Computed values

SiGe cluster model Ge(SiH3)2(OH)-H undergoing Ge-H oxidation by H2O2 in water, oxidation by a one-step mechanism, 1 mol dm⁻³ etchant, 3 explicit water molecules added / LC-ωPBE-D3(BJ)/SMD//B3LYP-D4 (remark: this method missed its lab check; the change with temperature is unreliable; B3LYP-D4 and ωB97M-V disagree, so the saddle may be misplaced; ωB97M-V's barriers for Ge and SiGe are far above those from measured etch rates) / decadic logarithm of the Eyring–Polanyi rate per bond in s⁻¹ at 80 °C with etchant at 1 mol dm⁻³: -15.0
aqueous cleavage of the Si-Si bond of Si(OH)-Si under the dimer of a nine-atom cage cut from Si(100) and capped with H (a cluster model of silicon) by water, adduct-free direct route in pure H₂O, 3 explicit waters in addition to the reactants / LC-ωPBE-D3(BJ)/SMD//B3LYP-D4 (remark: this method missed its lab check; the change with temperature is unreliable) / log10 of the Eyring rate constant per bond (s⁻¹) in pure water at 80 °C: -4.3 / log10 of the Eyring rate constant per bond (s⁻¹) in pure water at 160 °C: -2.7
the aqueous cleavage of the Si-F bond of Si(OSiH3)(OH)2-F (a cluster model of fluorinated SiO2) by OH⁻, 3 further explicit waters, etchant at 1 mol/L, associative path / PBE0-D3(BJ)/SMD//B3LYP-D4 (remark: this method missed its lab check; the change with temperature is unreliable) / decadic logarithm of the Eyring–Polanyi rate per bond in s⁻¹ at 80 °C with etchant at 1 mol dm⁻³: 4.7
Si-N bond scission by aqueous H2SO4 in Si(NHSiH3)2(OH)-NHSiH3 (a model cluster for Si3N4), explicit solvation by 3 extra waters, 1 molar etchant in preassociated form, associative channel / r2SCAN-D4/SMD//B3LYP-D4 (remark: this method missed its lab check; the change with temperature is unreliable; ωB97M-V's Si-N barriers are far below those from measured etch rates) / common logarithm of the transition-state theory (TST) rate per bond per second with 1 molar pre-associated etchant at 80 °C: 7.5 / common logarithm of the transition-state theory (TST) rate per bond per second with 1 molar pre-associated etchant at 160 °C: 6.6
HF2⁻-mediated Si–O bond breaking with NH4⁺ participation in the SiO2 model compound Si(OH)3-OSiH3 in water, explicit solvation by 3 extra waters, 1 molar etchant in preassociated form, associative channel / LC-ωPBE-D3(BJ)/SMD//B3LYP-D4 (remark: this method missed its lab check; the change with temperature is unreliable) / common logarithm of the transition-state theory (TST) rate per bond per second with 1 molar pre-associated etchant at 80 °C: 3.2
HF2⁻-induced splitting of Ga(OH)2(H2O)-NHGa(OH)2(H2O) (GaN model cluster) at its Ga–N bond under aqueous conditions, 1 M etchant, 3 more waters treated explicitly, bond from the metal to the incoming group forms first / r2SCAN-D4/SMD//B3LYP-D4 (remark: this method missed its lab check; the change with temperature is unreliable; the metal has fewer neighbors than in many solids, so may react far more easily than its film; the metal may hold too few waters; ωB97M-V's barriers on metals are below measured ones; forms with a further bridge, which can be much lower, were left out) / decadic logarithm of the Eyring–Polanyi rate per bond in s⁻¹ at 80 °C with etchant at 1 mol dm⁻³: 4.1
neutral aqueous hydrolysis of Ge(OH)3–OGe(OH)3 (a cluster mimicking GeO2) at the Ge–O bond, +3 explicit H2O, pure H2O, associative / PBE0-D3(BJ)/SMD//B3LYP-D4 (remark: this method missed its lab check; the change with temperature is unreliable) / log10 of the Eyring rate constant per bond (s⁻¹) in pure water at 80 °C: 4.5 / log10 of the Eyring rate constant per bond (s⁻¹) in pure water at 160 °C: 4.0
aqueous Si-O scission with the HF/H3O⁺ pair as the etchant (Si(OSiH3)(OH)2-OSiH3 cluster for SiO2), explicit solvation by 3 extra waters, 1 molar etchant in preassociated form, associative channel / ωB97M-V/C-PCM//B3LYP-D4 (remark: this method missed its lab check; the change with temperature is unreliable) / common logarithm of the transition-state theory (TST) rate per bond per second with 1 molar pre-associated etchant at 80 °C: -0.5